Simulation summary

[HSE06] BaTaNbF6 (P312): maximum phonon frequency at Γ (simulation cell) = 510.3 cm⁻¹, BaTa2F6–BaNb2F6 mixing energy (P-31m endmembers as reference) = -4.785 meV per atom
[LDA] MnCoB (Ima2): E_f = -0.36 eV per atom
[AM05] Ni8Sn (I4/mmm) (remark: doubtful: it includes the strain energy of another functional's geometry): E_f = -0.07 eV per atom
[SevenNet-0 (machine-learned potential)] Ba3Sc4O9 (R-3m): volume per atom = 14.8 Å³/atom
[r2SCAN] TiWSi4 (F222): a-axis length = 4.656 Å, b-axis lattice constant = 8.262 Å, c-axis length = 8.519 Å, theoretical density = 6.973 g cm⁻³, average nearest-neighbour interatomic distance = 2.501 Å
[r2SCAN] B2PAs (Pmc21): theoretical density = 4.190 g cm⁻³, average nearest-neighbour interatomic distance = 1.985 Å, a-axis length = 3.276 Å, b-axis lattice constant = 5.678 Å, c-axis length = 5.434 Å, avg. NN distance at the B site (4 neighbors) = 2.018 Å
[HSE06] NiCoGa2 (P4/mmm): computed energy band gap = 0.00 eV
[r2SCAN] Sc3In2Sn (P4/mmm): volume per atom = 22.4 Å³/atom
[rMS-RPBEl] Sc2TiRh3 (Cmmm): computed energy band gap = 0.00 eV
[r2SCAN] ordered Mg0.5Zn0.25Cd0.25Se (Cm), under biaxial strain of +2% in the (010) plane: volume per atom = 26.6 Å³/atom
[PBEsol] AgHg2I5 (P1): directionally averaged hole effective mass (harmonic mean) = 0.640 m_e, G_VRH = 3.67 GPa, Hill-averaged Young's modulus = 8.72 GPa, Poisson's ratio (Voigt–Reuss–Hill average) = 0.189, longitudinal sound velocity v_l (polycrystalline) = 1.286 km/s, v_t (polycrystal) = 0.797 km/s
[HSE06] defect stannite ZnGa2Se4 (I-42m): E_f = -0.77 eV per atom
[vdW-DF2] Cu2ZnPbS4 (I-4): average DOS within approximately ±0.2 eV of the Fermi level = 0.288 states/eV per atom
[r²SCAN+rVV10] CaInN (P4/nmm), fixed SrInN cell: average DOS within approximately ±0.2 eV of the Fermi level = 0.136 states/eV per atom
[r²SCAN+D3(BJ)] BiSbAlS4Br (Cm), under biaxial strain of -0.8% in the (001) plane: computed E_g^dir = 1.954 eV
[r2SCAN] CaZnSi2 (R-3m), fixed CaZnGa2 cell: bulk resistivity × MFP, basal plane = 9.340 10⁻¹⁶ Ω m², ρλ product along [001] = 32.76 10⁻¹⁶ Ω m²
[PBEsol] Au4Cu (I4/mmm): average DOS within approximately ±0.2 eV of the Fermi level = 0.272 states/eV per atom, G_VRH = 28.15 GPa, Hill-averaged Young's modulus = 80.14 GPa, Poisson's ratio (Voigt–Reuss–Hill average) = 0.423, longitudinal sound velocity v_l (polycrystalline) = 3.447 km/s, v_t (polycrystal) = 1.258 km/s
[PBEsol] Ti2Ag (I4/mmm): bulk resistivity × MFP, basal plane = 15.88 10⁻¹⁶ Ω m², ρλ product along [001] = 9.898 10⁻¹⁶ Ω m²
[HSE06] LuScV2O8 (I-4m2): theoretical density = 5.084 g cm⁻³, average nearest-neighbour interatomic distance = 1.778 Å, a-axis length = 6.917 Å, c-axis length = 6.143 Å, avg. NN distance at the Sc site (8 neighbors) = 2.266 Å
[sX-LDA] Ba2ZnSeO6 (Fm-3m): volume per atom = 11.9 Å³/atom
[PBEsol+DMFT] RbFeO3 (R-3m): maximum PM-phase persistent d-shell moment = 0.862 μB, largest equal-time local magnetic moment of any d shell = 2.010 μB, quasiparticle mass renormalization = 1.967
[PET-OMat-S (machine-learned potential)] CsRhTe2 (R-3m): bulk modulus K = 41 GPa
[MS-B86bl] VPbO2 (R-3m), uniaxially strained by +2% along [1-100]: computed energy band gap = 0.00 eV
[PBEsol] Mg6SO3Se2 (P1): volume per atom = 17.2 Å³/atom
[r2SCAN] Pt2AuZn3 (P4/mmm), P = 4.5 GPa: volume per atom = 14.3 Å³/atom
[mTASK] Ba4AsCl5 (Immm) (remark: doubtful): directionally averaged hole effective mass (harmonic mean) = 3.321 m_e
[WC] VMnIrNi (Pmmm), +1% uniaxial strain along [100] (remark: doubtful): computed energy band gap = 0.00 eV
[MACE-MPA-0 (machine-learned potential)] Hf2TiMnAl3 (P6mm), +2% uniaxial strain along [11-20]: wavenumber of the lowest-lying optical phonon at the Brillouin zone centre (negative if imaginary) = 100.7 cm⁻¹
[HSE06] HfNb5 (Cmmm) (remark: without LO-TO splitting): ω_max(Γ) = 186 cm⁻¹
[HSE06] Pb4SnSe2Te3 (R3m): volume per atom = 31.9 Å³/atom
[PBEsol] FrLiMgTeSe (C2221): volume per atom = 30.7 Å³/atom
[GFN1-xTB (tight binding)] HfPt4Se9Te (P3m1) (remark: doubtful: it relaxed to a cell whose proportions differ from the given one's by over 8%; without LO-TO splitting): ω_max(Γ) = 196 cm⁻¹